First-principles data

According to DFT (r2SCAN), the H(i) defect in zinc-blende SiGe (F-43m, No. 216) (ordered alloy, lowest-energy configuration along the migration path) (remark: not checked against measurements) has a lowest diagonal component of the elastic dipole tensor in its principal axes, for charge state +1 and a Fermi level at the valence band edge (positive if it swells the crystal) of 4.2 eV, an intermediate principal value of the elastic dipole tensor (positive = expansive) for charge state +1, Fermi level at the VBM of 4.2 eV and a largest principal value of the elastic dipole tensor in charge state +1 with the Fermi level at the VBM (positive for lattice expansion) of 8.7 eV. According to hybrid DFT (HSE06), Ni on Si's site in Si2N2O (Cmc21) (in its lowest form at each charge) (remark: the supercell may bias an open shell's anisotropy; not checked against measurements) has a lowest diagonal component of the elastic dipole tensor in its principal axes, for charge state -1 and a Fermi level at the valence band edge (positive if it swells the crystal) of 5.4 eV, an intermediate principal value of the elastic dipole tensor (positive = expansive) for charge state -1, Fermi level at the VBM of 8.4 eV and a largest principal value of the elastic dipole tensor in charge state -1 with the Fermi level at the VBM (positive for lattice expansion) of 11.7 eV. At the DFT-PBEsol level, the Ag(i) defect in monoclinic Ga2O3 (at the lowest point of the migration energy curve) (remark: not checked against measurements) shows a lowest diagonal component of the elastic dipole tensor in its principal axes, for charge state +1 and a Fermi level at the valence band edge (positive if it swells the crystal) of 12.6 eV, an intermediate principal value of the elastic dipole tensor (positive = expansive) for charge state +1, Fermi level at the VBM of 16.3 eV and a largest principal value of the elastic dipole tensor in charge state +1 with the Fermi level at the VBM (positive for lattice expansion) of 22.6 eV. According to DD-r²SCAN, the (Cu(i) + Si(Hf)) complex in m-HfO2 (lowest-energy configuration for each charge state) (remark: not checked against measurements) has a lowest diagonal component of the elastic dipole tensor in its principal axes, for charge state +1 and a Fermi level at the valence band edge (positive if it swells the crystal) of -14.8 eV, an intermediate principal value of the elastic dipole tensor (positive = expansive) for charge state +1, Fermi level at the VBM of -1.1 eV and a largest principal value of the elastic dipole tensor in charge state +1 with the Fermi level at the VBM (positive for lattice expansion) of 10.0 eV. According to DD-r²SCAN, the C(Al) defect in wurtzite AlN (P63mc, No. 186) (lowest-energy configuration for each charge state) (remark: not checked against measurements) has a lowest diagonal component of the elastic dipole tensor in its principal axes, for charge state +1 and a Fermi level at the valence band edge (positive if it swells the crystal) of -21.1 eV, an intermediate principal value of the elastic dipole tensor (positive = expansive) for charge state +1, Fermi level at the VBM of -21.1 eV and a largest principal value of the elastic dipole tensor in charge state +1 with the Fermi level at the VBM (positive for lattice expansion) of -10.5 eV. According to DD-r²SCAN, the (F(i) + Cl(C)) complex in 4H-SiC (P63mc, No. 186) (lowest-energy configuration for each charge state) (remark: not checked against measurements) has a lowest diagonal component of the elastic dipole tensor in its principal axes, for charge state +2 and a Fermi level at the valence band edge (positive if it swells the crystal) of 19.4 eV, an intermediate principal value of the elastic dipole tensor (positive = expansive) for charge state +2, Fermi level at the VBM of 25.3 eV and a largest principal value of the elastic dipole tensor in charge state +2 with the Fermi level at the VBM (positive for lattice expansion) of 32.1 eV. According to DD-r²SCAN, Si on La's site next to interstitial O in hexagonal La2O3 (P-3m1) (in its lowest form at each charge) (remark: the pair may not be bound; not checked against measurements) has a lowest diagonal component of the elastic dipole tensor in its principal axes, for charge state +1 and a Fermi level at the valence band edge (positive if it swells the crystal) of -5.0 eV, an intermediate principal value of the elastic dipole tensor (positive = expansive) for charge state +1, Fermi level at the VBM of -0.3 eV and a largest principal value of the elastic dipole tensor in charge state +1 with the Fermi level at the VBM (positive for lattice expansion) of 14.6 eV. At the DFT-PBEsol level, the Be(i) defect in alpha-Al2O3 (at the lowest point of the migration energy curve) (remark: not checked against measurements) shows a lowest diagonal component of the elastic dipole tensor in its principal axes, for charge state +2 and a Fermi level at the valence band edge (positive if it swells the crystal) of -3.4 eV, an intermediate principal value of the elastic dipole tensor (positive = expansive) for charge state +2, Fermi level at the VBM of -3.4 eV and a largest principal value of the elastic dipole tensor in charge state +2 with the Fermi level at the VBM (positive for lattice expansion) of 26.5 eV. At the DD-r²SCAN level, the Ag(Hf) defect in hafnium zirconium oxide HfZrO4 (Pc, No. 7) (chemically ordered alloy, most stable configuration at every charge state) (remark: not checked against measurements) shows a lowest diagonal component of the elastic dipole tensor in its principal axes, for charge state -3 and a Fermi level at the valence band edge (positive if it swells the crystal) of 11.3 eV, an intermediate principal value of the elastic dipole tensor (positive = expansive) for charge state -3, Fermi level at the VBM of 21.2 eV and a largest principal value of the elastic dipole tensor in charge state -3 with the Fermi level at the VBM (positive for lattice expansion) of 23.8 eV. At the DFT (r2SCAN) level, the Zn(Si) defect in beta-Si3N4 (lowest-energy configuration for each charge state) (remark: the supercell may bias an open shell's anisotropy; not checked against measurements) shows a lowest diagonal component of the elastic dipole tensor in its principal axes, for charge state -1 and a Fermi level at the valence band edge (positive if it swells the crystal) of 11.1 eV, an intermediate principal value of the elastic dipole tensor (positive = expansive) for charge state -1, Fermi level at the VBM of 12.3 eV and a largest principal value of the elastic dipole tensor in charge state -1 with the Fermi level at the VBM (positive for lattice expansion) of 17.9 eV. According to DD-r²SCAN, the (F(O) + F(O)) complex in periclase (MgO) (lowest-energy configuration for each charge state) (remark: the pair may not be bound; not checked against measurements) has a lowest diagonal component of the elastic dipole tensor in its principal axes, for charge state +2 and a Fermi level at the valence band edge (positive if it swells the crystal) of 5.2 eV, an intermediate principal value of the elastic dipole tensor (positive = expansive) for charge state +2, Fermi level at the VBM of 5.7 eV and a largest principal value of the elastic dipole tensor in charge state +2 with the Fermi level at the VBM (positive for lattice expansion) of 6.1 eV. According to DFT (r2SCAN), N on O's site next to interstitial Cu in alpha-quartz SiO2 (P3221) (in its lowest form at each charge) (remark: the supercell may bias an open shell's anisotropy; not checked against measurements) has a lowest diagonal component of the elastic dipole tensor in its principal axes, for charge state +1 and a Fermi level at the valence band edge (positive if it swells the crystal) of 0.6 eV, an intermediate principal value of the elastic dipole tensor (positive = expansive) for charge state +1, Fermi level at the VBM of 3.8 eV and a largest principal value of the elastic dipole tensor in charge state +1 with the Fermi level at the VBM (positive for lattice expansion) of 5.3 eV. According to DFT (r2SCAN), the Os(In) defect in c-In2O3 (lowest-energy configuration for each charge state) (remark: the supercell may bias an open shell's anisotropy; not checked against measurements) has a lowest diagonal component of the elastic dipole tensor in its principal axes, for charge state +2 and a Fermi level at the valence band edge (positive if it swells the crystal) of -4.0 eV, an intermediate principal value of the elastic dipole tensor (positive = expansive) for charge state +2, Fermi level at the VBM of -4.0 eV and a largest principal value of the elastic dipole tensor in charge state +2 with the Fermi level at the VBM (positive for lattice expansion) of -1.0 eV. According to DFT-PBEsol, the (V(Y) + Al(Y)) complex in cubic Y2O3 (Ia-3, No. 206) (at the lowest point of the migration energy curve) (remark: a rival form or path lies close; not checked against measurements) has a lowest diagonal component of the elastic dipole tensor in its principal axes, for charge state -3 and a Fermi level at the valence band edge (positive if it swells the crystal) of -5.9 eV, an intermediate principal value of the elastic dipole tensor (positive = expansive) for charge state -3, Fermi level at the VBM of 3.6 eV and a largest principal value of the elastic dipole tensor in charge state -3 with the Fermi level at the VBM (positive for lattice expansion) of 14.5 eV. According to DFT (r2SCAN), the (V(Zr) + Hf(Zr)) complex in monoclinic ZrO2 (P21/c, No. 14) (at the lowest point of the migration energy curve) (remark: a rival form or path lies close; not checked against measurements) has a lowest diagonal component of the elastic dipole tensor in its principal axes, for charge state -4 and a Fermi level at the valence band edge (positive if it swells the crystal) of 1.2 eV, an intermediate principal value of the elastic dipole tensor (positive = expansive) for charge state -4, Fermi level at the VBM of 6.7 eV and a largest principal value of the elastic dipole tensor in charge state -4 with the Fermi level at the VBM (positive for lattice expansion) of 20.2 eV. At the hybrid DFT (HSE06) level, the V(Ge) defect in diamond-cubic Ge (Fd-3m, No. 227) (lowest-energy configuration for each charge state) (remark: the spin is unsure) shows a lowest eigenvalue of the elastic dipole tensor in charge state 0 (positive for lattice expansion) of -14.6 eV, an intermediate principal elastic dipole component, charge 0 (sign convention: positive = expansive) of -14.6 eV and a largest eigenvalue of the defect force-dipole tensor at charge 0 (positive when the defect expands the lattice) of 0.4 eV. At the DD-r²SCAN level, the O(F) defect in calcium fluoride CaF2 (Fm-3m, No. 225) (lowest-energy configuration for each charge state) (remark: the supercell may bias an open shell's anisotropy; not checked against measurements) shows a lowest eigenvalue of the elastic dipole tensor in charge state 0 (positive for lattice expansion) of -1.3 eV, an intermediate principal elastic dipole component, charge 0 (sign convention: positive = expansive) of 2.8 eV and a largest eigenvalue of the defect force-dipole tensor at charge 0 (positive when the defect expands the lattice) of 2.8 eV. According to RPBE, the Cd(Ru) defect in hcp Ru (remark: the same calculation in PBEsol missed its lab check) has a lowest principal value of the force dipole tensor (positive when it dilates the crystal) of 8.9 eV, an intermediate eigenvalue of the elastic dipole tensor (positive for lattice expansion) of 8.9 eV and a maximum eigenvalue of the elastic dipole tensor Pij (positive = expansive) of 13.1 eV. According to hybrid DFT (HSE06), the (V(O) + N(O)) complex in rutile SnO2 (lowest-energy configuration for each charge state) (remark: the supercell may bias an open shell's anisotropy; not checked against measurements) has a lowest diagonal component of the elastic dipole tensor in its principal axes, for charge state +2 and a Fermi level at the valence band edge (positive if it swells the crystal) of -5.3 eV, an intermediate principal value of the elastic dipole tensor (positive = expansive) for charge state +2, Fermi level at the VBM of 10.6 eV and a largest principal value of the elastic dipole tensor in charge state +2 with the Fermi level at the VBM (positive for lattice expansion) of 13.3 eV. According to HSEsol, the V(La) defect in rhombohedral perovskite LaAlO3 (lowest-energy configuration for each charge state) (remark: rough, as the host's stress is far from linear; the supercell may bias an open shell's anisotropy; not checked against measurements) has a lowest diagonal component of the elastic dipole tensor in its principal axes, for charge state -1 and a Fermi level at the valence band edge (positive if it swells the crystal) of -3.4 eV, an intermediate principal value of the elastic dipole tensor (positive = expansive) for charge state -1, Fermi level at the VBM of 0.2 eV and a largest principal value of the elastic dipole tensor in charge state -1 with the Fermi level at the VBM (positive for lattice expansion) of 3.3 eV. According to hybrid DFT (HSE06), the (O(i) + Zn(Si)) complex in diamond cubic Si (Fd-3m, No. 227) (lowest-energy configuration for each charge state) has a lowest diagonal component of the elastic dipole tensor in its principal axes, for charge state -1 and a Fermi level at the valence band edge (positive if it swells the crystal) of 0.8 eV, an intermediate principal value of the elastic dipole tensor (positive = expansive) for charge state -1, Fermi level at the VBM of 7.3 eV and a largest principal value of the elastic dipole tensor in charge state -1 with the Fermi level at the VBM (positive for lattice expansion) of 16.8 eV. At the DFT (r2SCAN) level, the Si(i) defect in wurtzite ZnO (at the lowest point of the migration energy curve) (remark: a rival form or path lies close; not checked against measurements) shows a lowest diagonal component of the elastic dipole tensor in its principal axes, for charge state +4 and a Fermi level at the valence band edge (positive if it swells the crystal) of 15.8 eV, an intermediate principal value of the elastic dipole tensor (positive = expansive) for charge state +4, Fermi level at the VBM of 20.6 eV and a largest principal value of the elastic dipole tensor in charge state +4 with the Fermi level at the VBM (positive for lattice expansion) of 23.0 eV. At the DD-r²SCAN level, the W(i) defect in hexagonal GaN (at the lowest point of the migration energy curve) (remark: the supercell may bias an open shell's anisotropy; not checked against measurements) shows a lowest diagonal component of the elastic dipole tensor in its principal axes, for charge state +3 and a Fermi level at the valence band edge (positive if it swells the crystal) of 17.9 eV, an intermediate principal value of the elastic dipole tensor (positive = expansive) for charge state +3, Fermi level at the VBM of 31.6 eV and a largest principal value of the elastic dipole tensor in charge state +3 with the Fermi level at the VBM (positive for lattice expansion) of 31.7 eV. At the DFT-PBEsol level, Sn on Si's site in C54 TiSi2 (Fddd) (remark: not checked against measurements) shows a lowest principal value of the force dipole tensor (positive when it dilates the crystal) of 8.4 eV, an intermediate eigenvalue of the elastic dipole tensor (positive for lattice expansion) of 10.0 eV and a maximum eigenvalue of the elastic dipole tensor Pij (positive = expansive) of 10.3 eV.